- Ga3InSc4N8 (#156), neutral nitrogen monovacancy (V_N) (site 8 of 8), relative to the pure elements, supercell of 48 atoms: PBEsol formation energy 3.21 eV
- Sc4CNO2 (#139), neutral scandium monovacancy (V_Sc) (next to 2 C, 2 N and 2 O), relative to the pure elements, supercell of 40 atoms: PBEsol formation energy 5.66 eV
- ZnTiSc2N (#123), neutral interstitial nitrogen (N_i), relative to the pure elements, supercell of 30 atoms: MACE-MPA-0 (machine-learned potential) formation energy -2.41 eV
- CuHf5Sb3 (#193), neutral hafnium monovacancy (V_Hf) (7-fold site), relative to the pure elements, supercell of 36 atoms: PBEsol formation energy 1.72 eV
- Si2GeSn (#44), neutral silicon monovacancy (V_Si) (next to 1 Ge, 1 Si and 2 Sn), relative to the pure elements, supercell of 32 atoms: HSE06 (remark: doubtful: it includes the strain energy of another functional's geometry) formation energy 1.95 eV
- PtTi10Sb5 (#97), neutral titanium antisite on the antimony site (Ti_Sb) (next to 10 Ti), relative to the pure elements, supercell of 32 atoms: r2SCAN+D3(BJ)-ATM+SOC (remark: doubtful: it includes the strain energy of another functional's geometry) formation energy 2.32 eV
- BaMg2Bi2 (I4/mmm), neutral Ba vacancy, 45-atom cell, from the pure elements: PBEsol+D3(BJ) (remark: doubtful: it includes the strain energy of another functional's geometry) formation energy 3.80 eV
- Zn4Cd4Se7Te (#156), neutral selenium monovacancy (V_Se) (site 5 of 7), relative to the pure elements, supercell of 48 atoms: HSE06 (remark: doubtful: it includes the strain energy of another functional's geometry) formation energy 3.43 eV
- Ni7Pt2Ca3 (#166), neutral calcium monovacancy (V_Ca) (16-fold site), relative to the pure elements, supercell of 36 atoms: PET-OMat-S (machine-learned potential) formation energy 2.56 eV
- Ga2Si2O7 (#12), neutral silicon antisite on the gallium site (Si_Ga), relative to the pure elements, supercell of 33 atoms: PET-MAD-S 1.6+D3(BJ) (machine-learned potential) formation energy -1.24 eV
- AlPt3Ca2Ge4 (#115), neutral interstitial germanium (Ge_i), relative to the pure elements, supercell of 30 atoms: HSE06 (remark: doubtful: it includes the strain energy of another functional's geometry) formation energy 2.67 eV
- PdSc (#221), neutral scandium monovacancy (V_Sc), Sc-rich limit, 32-atom supercell: PBEsol formation energy 2.37 eV
- SnY5Te4 (#87), neutral yttrium monovacancy (V_Y) (next to 2 Sn and 4 Te), relative to the pure elements, supercell of 30 atoms: WC (remark: doubtful: it includes the strain energy of another functional's geometry) formation energy 1.98 eV
- Ga3Rh4Cr (#166), neutral rhodium antisite on the gallium site (Rh_Ga) (8-fold site), relative to the pure elements, supercell of 32 atoms: r2SCAN formation energy 2.28 eV
- TlLaNa2I6 (#146), neutral lanthanum antisite on the sodium site (La_Na) (site 2 of 2), relative to the pure elements, supercell of 30 atoms: MS0 (remark: doubtful: it includes the strain energy of another functional's geometry) formation energy 1.07 eV
- ScYAs2O8 (#119), neutral oxygen monovacancy (V_O) (site 2 of 2), relative to the pure elements, supercell of 48 atoms: HSE06 formation energy 2.56 eV
- ZnIr2Mg3Si2 (#156), neutral iridium monovacancy (V_Ir) (site 2 of 2), relative to the pure elements, supercell of 32 atoms: PBEsol (remark: doubtful) formation energy 3.53 eV
- SrLi2Se2 (#164), neutral selenium monovacancy (V_Se), relative to the pure elements, supercell of 30 atoms: SOGGA formation energy 4.39 eV
- BaIrRhP2 (I-4m2), neutral Ir vacancy, 25-atom cell, from the pure elements: PET-MAD-S 1.6 (machine-learned potential) formation energy 1.77 eV
- AuSr8As5 (#82), neutral strontium monovacancy (V_Sr) (site 1 of 2), relative to the pure elements, supercell of 28 atoms: r2SCAN formation energy 4.02 eV
- In2Ga2PSb3 (P3m1), neutral P interstitial, 32-atom cell, from the pure elements: PBEsol (remark: doubtful) formation energy 1.77 eV
- PdAu3Cu2In3 (P-62m), neutral Cu interstitial, 27-atom cell, from the pure elements: r2SCAN+SOC (remark: doubtful: it includes the strain energy of another functional's geometry) formation energy 0.41 eV
- Ge2Si (#20), neutral germanium antisite on the silicon site (Ge_Si), Ge-rich limit, 24-atom supercell: r2SCAN formation energy 0.53 eV
- AuNi5Se8 (F-43m), neutral Ni vacancy (4-fold site), 28-atom cell, from the pure elements: PBEsol formation energy 0.65 eV
- CoGeTe (#61), neutral tellurium monovacancy (V_Te), relative to the pure elements, supercell of 24 atoms: HSE06 (remark: doubtful: it includes the strain energy of another functional's geometry) formation energy 3.43 eV
- ZrLa3Sb5 (#193), neutral antimony monovacancy (V_Sb) (7-fold site), relative to the pure elements, supercell of 36 atoms: PBEsol formation energy 2.23 eV
- Ti3GeO8 (#3), neutral oxygen monovacancy (V_O) (site 3 of 4), relative to the pure elements, supercell of 24 atoms: HSE06 formation energy 4.07 eV
- CuNb3 (#129), neutral copper monovacancy (V_Cu), Cu-rich limit, 32-atom supercell: r2SCAN+SOC (remark: doubtful: it includes the strain energy of another functional's geometry) formation energy 1.52 eV
- Hf4S2Se5Te (#156), neutral selenium antisite on the sulfur site (Se_S) (site 2 of 2), relative to the pure elements, supercell of 48 atoms: rev-vdW-DF2 (remark: doubtful: it includes the strain energy of another functional's geometry) formation energy 0.54 eV
- NaCs2AsBr6 (#225), neutral interstitial sodium (Na_i), relative to the pure elements, supercell of 30 atoms: SOGGA11 (remark: doubtful: it includes the strain energy of another functional's geometry) formation energy 1.67 eV
- RhSrGeSi2 (#107), neutral germanium monovacancy (V_Ge), relative to the pure elements, supercell of 25 atoms: PBEsol formation energy 1.96 eV
- Ni3Mo (#194), neutral molybdenum antisite on the nickel site (Mo_Ni), Ni-rich limit, 24-atom supercell: PET-OMat-S (machine-learned potential) formation energy 0.24 eV